ordered Hg0.5Cd0.5S (R3m); r²SCAN+rVV10 shifted to the HSE06 gap; computed onset above band gap 0.02 eV; onset of direct absorption at 10 per μm 2.36 eV; direct absorption at 589 nm 8.5 per μm; efficiency of an ideal solar cell 0.5 μm thick by direct absorption 32.2 %
Pb2Tl2Se3 (C2/m); r²SCAN shifted to the HSE06 gap + SOC; computed onset above band gap 0.58 eV; onset of direct absorption at 10 per μm 1.50 eV; direct absorption at 589 nm 45 per μm; efficiency of an ideal solar cell 0.5 μm thick by direct absorption 9.5 %